{"formula": "SnPb2TeO4Br2", "sg": "Amm2", "case": "-2.4% biaxial strain in the (100) plane", "xc": "DFT-HSE06", "maximum first-shell bond length around tellurium [Å]": 1.991, "lattice strain perpendicular to the (100) planes [%]": 0.978}
{"formula": "monoclinic molybdenum ditelluride (MoTe2)", "sg": "P2_1/m, No. 11", "case": "under 2 GPa", "xc": "r2SCAN+D3(BJ)", "maximum first-shell bond length around tellurium [Å]": 2.804, "ΔV/V [%]": -5.084}
{"formula": "β-tellurium dioxide", "case": "(001) biaxial strain, ε = -1.5%", "xc": "HSE06+D3", "maximum first-shell bond length around tellurium [Å]": 2.124, "lattice strain perpendicular to the (001) planes [%]": 1.294}
{"formula": "monoclinic As3SbTe6", "sg": "P2_1/m, No. 11", "case": "(001) biaxial strain, ε = +2.4%", "xc": "DFT-HSE06", "maximum first-shell bond length around tellurium [Å]": 3.503, "lattice strain perpendicular to the (001) planes [%]": -3.654}
{"formula": "monoclinic Ag2CdS3SiTe", "sg": "Cm, No. 8", "case": "(001) biaxial strain, ε = +1.6%", "xc": "DFT-HSE06", "maximum first-shell bond length around tellurium [Å]": 2.820, "lattice strain perpendicular to the (001) planes [%]": -2.076}
{"formula": "triclinic Cd2Hg2STe3", "sg": "P1, No. 1", "case": "-2% [001] uniaxial strain", "xc": "DFT-HSE06", "maximum first-shell bond length around tellurium [Å]": 2.850, "mean transverse normal strain [%]": 0.784}
{"formula": "triclinic C12H10P2Te2", "sg": "P1, No. 1", "case": "under 4 GPa", "xc": "rVV10", "maximum first-shell bond length around tellurium [Å]": 2.134, "ΔV/V [%]": -16.53}
{"formula": "monoclinic Hf2Se4Te2Zr", "sg": "Cm, No. 8", "case": "under 2 GPa", "xc": "r2SCAN+D3(BJ)", "maximum first-shell bond length around tellurium [Å]": 2.880, "ΔV/V [%]": -5.701}
{"formula": "triclinic C8H6N2O2Te4", "sg": "P-1, No. 2", "case": "(010) biaxial strain, ε = -3%", "xc": "r2SCAN+D3(BJ)", "maximum first-shell bond length around tellurium [Å]": 2.079, "lattice strain perpendicular to the (010) planes [%]": 1.476}
{"formula": "InGa5Te3Se3", "sg": "Cm", "case": "+0.5% biaxial strain in the (001) plane", "xc": "r2SCAN+D3(BJ)", "maximum first-shell bond length around tellurium [Å]": 2.820, "lattice strain perpendicular to the (001) planes [%]": -0.114}
{"formula": "monoclinic HfSSe2TaTe", "sg": "C2/m, No. 12", "case": "(010) biaxial strain, ε = -1.6%", "xc": "r2SCAN+D3(BJ)", "maximum first-shell bond length around tellurium [Å]": 2.803, "lattice strain perpendicular to the (010) planes [%]": 0.402}
{"formula": "triclinic C12H8N2Te4", "sg": "P-1, No. 2", "case": "under 0.5 GPa", "xc": "r2SCAN+D3(BJ)", "maximum first-shell bond length around tellurium [Å]": 2.064, "ΔV/V [%]": -2.649}
{"formula": "monoclinic HgMg4PbSe4Te2", "sg": "Cm, No. 8", "case": "(010) biaxial strain, ε = +3%", "xc": "DFT-HSE06", "maximum first-shell bond length around tellurium [Å]": 3.171, "lattice strain perpendicular to the (010) planes [%]": -3.236}
{"formula": "ZrNbSe3Te", "sg": "Pm", "case": "-1.5% biaxial strain in the (001) plane", "xc": "r2SCAN+rVV10", "maximum first-shell bond length around tellurium [Å]": 2.882, "lattice strain perpendicular to the (001) planes [%]": 0.768}
{"formula": "monoclinic Ag5SeTe2", "sg": "C2/c, No. 15", "case": "(001) biaxial strain, ε = -1.2%", "xc": "DFT-r2SCAN", "maximum first-shell bond length around tellurium [Å]": 3.110, "lattice strain perpendicular to the (001) planes [%]": 0.835}
{"formula": "orthorhombic CdHgMgTe4Zn", "sg": "Pmm2, No. 25", "case": "+2% [010] uniaxial strain", "xc": "DFT-r2SCAN", "maximum first-shell bond length around tellurium [Å]": 2.841, "mean transverse normal strain [%]": -0.655}
{"formula": "orthorhombic Bi2GeS2Te2", "sg": "Imm2, No. 44", "case": "under 4 GPa", "xc": "DFT-r2SCAN", "maximum first-shell bond length around tellurium [Å]": 3.221, "ΔV/V [%]": -9.071}
{"formula": "orthorhombic Cu2Rb2STe", "sg": "Amm2, No. 38", "case": "+3% [010] uniaxial strain", "xc": "DFT-HSE06", "maximum first-shell bond length around tellurium [Å]": 2.454}
{"formula": "monoclinic HfSSe2TeZr", "sg": "Pm, No. 6", "case": "(100) biaxial strain, ε = -0.75%", "xc": "r2SCAN+D3(BJ)", "maximum first-shell bond length around tellurium [Å]": 2.897, "lattice strain perpendicular to the (100) planes [%]": 0.383}
{"formula": "monoclinic SeTe", "sg": "C2/m, No. 12", "case": "(001) biaxial strain, ε = -1%", "xc": "r2SCAN+D3(BJ)", "maximum first-shell bond length around tellurium [Å]": 2.951, "lattice strain perpendicular to the (001) planes [%]": 1.045}
{"formula": "HfSnS2Te2", "sg": "Imma", "case": "-2.4% biaxial strain in the (001) plane", "xc": "DFT-r2SCAN", "maximum first-shell bond length around tellurium [Å]": 2.944, "lattice strain perpendicular to the (001) planes [%]": 2.429}
{"formula": "orthorhombic CdMg2S2Te", "sg": "Cmc2_1, No. 36", "case": "(001) biaxial strain, ε = +1.5%", "xc": "DFT-HSE06", "maximum first-shell bond length around tellurium [Å]": 2.847, "lattice strain perpendicular to the (001) planes [%]": -1.301}
{"formula": "Mg3Cd2HgTe6", "sg": "Cm", "case": "-1.5% uniaxial strain along [100]", "xc": "DFT-HSE06", "maximum first-shell bond length around tellurium [Å]": 2.845, "mean transverse normal strain [%]": 0.505}
{"formula": "monoclinic CdCu2SeSnTe3", "sg": "Cm, No. 8", "case": "-2% [100] uniaxial strain", "xc": "DFT-r2SCAN", "maximum first-shell bond length around tellurium [Å]": 2.827, "mean transverse normal strain [%]": 0.618}